{"compound": "hexagonal InAlSiO₄", "space_group": "P6₃, #173", "method": "a calculation of effective masses (r2SCAN on HSE06's structure, without spin-orbit coupling)", "lowest hole effective mass in any crystal direction [m_e]": 3.03, "maximum eigenvalue of the hole effective-mass tensor [m_e]": 7.95, "energy separation between the highest and second-highest valence bands at the VBM k-point [eV]": 0.13, "closest approach in energy of the next band to the lowest conduction band in the vicinity of the CBM [eV]": 0.85, "minimum splitting between the top two valence bands near the VBM [eV]": 0.00}
{"compound": "monoclinic Zn₂P₂S₆", "space_group": "C2/m, #12", "method": "DFT (r2SCAN)", "lowest hole effective mass in any crystal direction [m_e]": 0.53, "maximum eigenvalue of the hole effective-mass tensor [m_e]": 5.03, "energy separation between the highest and second-highest valence bands at the VBM k-point [eV]": 0.71, "closest approach in energy of the next band to the lowest conduction band in the vicinity of the CBM [eV]": 1.06, "minimum vertical separation between the two highest valence bands near the VBM (r2SCAN) [eV]": 0.39}
{"compound": "rhombohedral Cd₂ScAsO₆", "space_group": "R3̄, #148", "method": "a calculation of effective masses (r2SCAN on HSE06's structure, without spin-orbit coupling)", "lowest hole effective mass in any crystal direction [m_e]": 2.35, "maximum eigenvalue of the hole effective-mass tensor [m_e]": 2.84, "energy separation between the highest and second-highest valence bands at the VBM k-point [eV]": 0.00, "closest approach in energy of the next band to the lowest conduction band in the vicinity of the CBM [eV]": 2.26, "minimum splitting between the top two valence bands near the VBM [eV]": 0.00}
{"compound": "trigonal SrGeTeO₆", "space_group": "P312, #149", "method": "a calculation of effective masses (r2SCAN on HSE06's structure, without spin-orbit coupling)", "lowest hole effective mass in any crystal direction [m_e]": 6.20, "maximum eigenvalue of the hole effective-mass tensor [m_e]": 9.63, "energy separation between the highest and second-highest valence bands at the VBM k-point [eV]": 0.29, "closest approach in energy of the next band to the lowest conduction band in the vicinity of the CBM [eV]": 2.82, "minimum splitting between the top two valence bands near the VBM [eV]": 0.04}
{"compound": "orthorhombic Ca₃PbS₄", "space_group": "Cmmm, #65", "method": "a calculation of effective masses (r2SCAN on HSE06's structure, without spin-orbit coupling)", "lowest hole effective mass in any crystal direction [m_e]": 0.471, "maximum eigenvalue of the hole effective-mass tensor [m_e]": 7.368, "energy separation between the highest and second-highest valence bands at the VBM k-point [eV]": 0.96}
{"compound": "rhombohedral ordered GeTe₀.₇₅S₀.₂₅", "space_group": "R3m, #160", "method": "a calculation of effective masses (r2SCAN on HSE06's structure, without spin-orbit coupling)", "lowest hole effective mass in any crystal direction [m_e]": 0.195, "maximum eigenvalue of the hole effective-mass tensor [m_e]": 0.365, "energy separation between the highest and second-highest valence bands at the VBM k-point [eV]": 0.51, "larger of the average electron and hole effective masses [m_e]": 0.38}
{"compound": "monoclinic ZrSnS₄", "space_group": "P2/m, #10", "method": "a calculation of effective masses (r2SCAN on HSE06+D3's structure, without spin-orbit coupling)", "lowest hole effective mass in any crystal direction [m_e]": 0.27, "maximum eigenvalue of the hole effective-mass tensor [m_e]": 3.19, "energy separation between the highest and second-highest valence bands at the VBM k-point [eV]": 0.36, "closest approach in energy of the next band to the lowest conduction band in the vicinity of the CBM [eV]": 1.85, "minimum splitting between the top two valence bands near the VBM [eV]": 0.27, "magnitude of the exchange splitting of the conduction band edge [eV]": 0.00}
{"compound": "monoclinic ordered NaCd₀.₅Zn₀.₅P", "space_group": "P2₁/m, #11", "method": "a calculation of effective masses (r2SCAN on HSE06's structure, without spin-orbit coupling)", "lowest hole effective mass in any crystal direction [m_e]": 0.25, "maximum eigenvalue of the hole effective-mass tensor [m_e]": 1.68, "energy separation between the highest and second-highest valence bands at the VBM k-point [eV]": 0.10, "closest approach in energy of the next band to the lowest conduction band in the vicinity of the CBM [eV]": 0.22, "minimum splitting between the top two valence bands near the VBM [eV]": 0.01, "larger of mean me* and mean mh* at the r²SCAN level [m_e]": 0.55}
{"compound": "rhombohedral Lu₂Cu₂HgSe₅", "space_group": "R3m, #160", "method": "a calculation of effective masses (r2SCAN on HSE06's structure, without spin-orbit coupling)", "lowest hole effective mass in any crystal direction [m_e]": 0.673, "maximum eigenvalue of the hole effective-mass tensor [m_e]": 11.307, "energy separation between the highest and second-highest valence bands at the VBM k-point [eV]": 0.00}
{"compound": "monoclinic RbTlH₂S₂", "space_group": "Pm, #6", "method": "a calculation of effective masses (r2SCAN on HSE06's structure, without spin-orbit coupling)", "lowest hole effective mass in any crystal direction [m_e]": 0.37, "maximum eigenvalue of the hole effective-mass tensor [m_e]": 0.89, "energy separation between the highest and second-highest valence bands at the VBM k-point [eV]": 1.22, "closest approach in energy of the next band to the lowest conduction band in the vicinity of the CBM [eV]": 1.02, "minimum splitting between the top two valence bands near the VBM [eV]": 1.13}
{"compound": "rhombohedral Li₈PbO₆", "space_group": "R3̄, #148", "method": "a calculation of effective masses (r2SCAN on HSE06's structure, without spin-orbit coupling)", "lowest hole effective mass in any crystal direction [m_e]": 2.07, "maximum eigenvalue of the hole effective-mass tensor [m_e]": 5.52, "energy separation between the highest and second-highest valence bands at the VBM k-point [eV]": 0.20, "closest approach in energy of the next band to the lowest conduction band in the vicinity of the CBM [eV]": 4.47, "minimum splitting between the top two valence bands near the VBM [eV]": 0.00}
{"compound": "Cs2MgSnH6", "space_group": "Fm-3m", "method": "a calculation of effective masses (r2SCAN on HSE06's structure, without spin-orbit coupling)", "lowest hole effective mass in any crystal direction [m_e]": 0.46, "maximum eigenvalue of the hole effective-mass tensor [m_e]": 0.46, "energy separation between the highest and second-highest valence bands at the VBM k-point [eV]": 2.14, "closest approach in energy of the next band to the lowest conduction band in the vicinity of the CBM [eV]": 2.63, "minimum splitting between the top two valence bands near the VBM [eV]": 2.04, "magnitude of the exchange splitting of the conduction band edge [eV]": 0.00}
{"compound": "tetragonal ZnGa₂GeN₄", "space_group": "I4̄2m, #121", "method": "a calculation of effective masses (r2SCAN on HSE06's structure, without spin-orbit coupling)", "lowest hole effective mass in any crystal direction [m_e]": 0.85, "maximum eigenvalue of the hole effective-mass tensor [m_e]": 1.02, "energy separation between the highest and second-highest valence bands at the VBM k-point [eV]": 0.08, "closest approach in energy of the next band to the lowest conduction band in the vicinity of the CBM [eV]": 1.55, "minimum splitting between the top two valence bands near the VBM [eV]": 0.00}
{"compound": "TaMoSe3Cl", "space_group": "P3m1", "method": "r2SCAN+D4", "lowest hole effective mass in any crystal direction [m_e]": 1.43, "energy separation between the highest and second-highest valence bands at the VBM k-point [eV]": 1.17, "average in-plane hole effective mass [m_e]": 1.43}
{"compound": "orthorhombic LiCaN", "space_group": "Pnma, #62", "method": "a calculation of effective masses (r2SCAN on HSE06's structure, without spin-orbit coupling)", "lowest hole effective mass in any crystal direction [m_e]": 1.33, "maximum eigenvalue of the hole effective-mass tensor [m_e]": 10.14, "energy separation between the highest and second-highest valence bands at the VBM k-point [eV]": 0.25, "closest approach in energy of the next band to the lowest conduction band in the vicinity of the CBM [eV]": 0.66, "minimum splitting between the top two valence bands near the VBM [eV]": 0.03, "larger of mean me* and mean mh* at the r²SCAN level [m_e]": 2.77}
{"compound": "rhombohedral PbTiO₃", "space_group": "R3m, #160", "method": "a calculation of effective masses (r2SCAN on HSE06's structure, without spin-orbit coupling)", "lowest hole effective mass in any crystal direction [m_e]": 0.57, "maximum eigenvalue of the hole effective-mass tensor [m_e]": 0.70, "energy separation between the highest and second-highest valence bands at the VBM k-point [eV]": 1.40, "closest approach in energy of the next band to the lowest conduction band in the vicinity of the CBM [eV]": 0.00, "minimum splitting between the top two valence bands near the VBM [eV]": 1.31}
{"compound": "orthorhombic Ca₂Si", "method": "a calculation of effective masses (r2SCAN on HSE06's structure, without spin-orbit coupling)", "lowest hole effective mass in any crystal direction [m_e]": 0.24, "maximum eigenvalue of the hole effective-mass tensor [m_e]": 2.03, "energy separation between the highest and second-highest valence bands at the VBM k-point [eV]": 0.39, "closest approach in energy of the next band to the lowest conduction band in the vicinity of the CBM [eV]": 0.63, "minimum splitting between the top two valence bands near the VBM [eV]": 0.29, "larger of mean me* and mean mh* at the r²SCAN level [m_e]": 0.57}
{"compound": "Ca6Ge2Se3S5", "space_group": "Cm", "method": "a calculation of effective masses (r2SCAN on HSE06's structure, without spin-orbit coupling)", "lowest hole effective mass in any crystal direction [m_e]": 0.21, "maximum eigenvalue of the hole effective-mass tensor [m_e]": 0.26, "energy separation between the highest and second-highest valence bands at the VBM k-point [eV]": 0.58, "closest approach in energy of the next band to the lowest conduction band in the vicinity of the CBM [eV]": 0.06, "minimum splitting between the top two valence bands near the VBM [eV]": 0.48, "r2SCAN-calculated heaviest directional mass among electrons and holes [m_e]": 1.01}
{"compound": "K2SrO2", "space_group": "Ibam", "method": "a calculation of effective masses (r2SCAN on HSE06's structure, without spin-orbit coupling)", "lowest hole effective mass in any crystal direction [m_e]": 2.02, "maximum eigenvalue of the hole effective-mass tensor [m_e]": 17.15, "energy separation between the highest and second-highest valence bands at the VBM k-point [eV]": 0.24, "closest approach in energy of the next band to the lowest conduction band in the vicinity of the CBM [eV]": 2.85, "minimum splitting between the top two valence bands near the VBM [eV]": 0.11}
{"compound": "hexagonal ordered W₀.₅Mo₀.₅SeS", "space_group": "P6̄m2, #187", "method": "r2SCAN+D4", "lowest hole effective mass in any crystal direction [m_e]": 0.72, "maximum eigenvalue of the hole effective-mass tensor [m_e]": 1.06, "energy separation between the highest and second-highest valence bands at the VBM k-point [eV]": 1.06, "mean conduction-band effective mass parallel to the layers [m_e]": 0.29}
{"compound": "Sr2AlSbO6", "space_group": "Fm-3m", "method": "a calculation of effective masses (r2SCAN on HSE06's structure, without spin-orbit coupling)", "lowest hole effective mass in any crystal direction [m_e]": 1.71, "maximum eigenvalue of the hole effective-mass tensor [m_e]": 1.71, "energy separation between the highest and second-highest valence bands at the VBM k-point [eV]": 0.00, "closest approach in energy of the next band to the lowest conduction band in the vicinity of the CBM [eV]": 2.79, "minimum splitting between the top two valence bands near the VBM [eV]": 0.00}
{"compound": "rhombohedral BiGeAsO₆", "space_group": "R3, #146", "method": "a calculation of effective masses (r2SCAN on HSE06's structure, without spin-orbit coupling)", "lowest hole effective mass in any crystal direction [m_e]": 1.14, "maximum eigenvalue of the hole effective-mass tensor [m_e]": 4.07, "energy separation between the highest and second-highest valence bands at the VBM k-point [eV]": 0.64, "closest approach in energy of the next band to the lowest conduction band in the vicinity of the CBM [eV]": 1.93, "minimum splitting between the top two valence bands near the VBM [eV]": 0.54}
{"compound": "tetragonal ordered SrSn₀.₅Ge₀.₅O₃", "space_group": "I4/m, #87", "method": "a calculation of effective masses (r2SCAN on HSE06's structure, without spin-orbit coupling)", "lowest hole effective mass in any crystal direction [m_e]": 1.00, "maximum eigenvalue of the hole effective-mass tensor [m_e]": 2.66, "energy separation between the highest and second-highest valence bands at the VBM k-point [eV]": 0.00, "r2SCAN minimum direct CB1–CB2 splitting near the CBM [eV]": 4.02, "minimum splitting between the top two valence bands near the VBM [eV]": 0.00}
{"compound": "rhombohedral Tl₂O", "space_group": "R3̄m, #166", "method": "a calculation of effective masses (r2SCAN on HSE06+D3's structure, without spin-orbit coupling)", "lowest hole effective mass in any crystal direction [m_e]": 0.20, "maximum eigenvalue of the hole effective-mass tensor [m_e]": 0.92, "energy separation between the highest and second-highest valence bands at the VBM k-point [eV]": 1.57, "closest approach in energy of the next band to the lowest conduction band in the vicinity of the CBM [eV]": 0.16, "minimum splitting between the top two valence bands near the VBM [eV]": 1.04}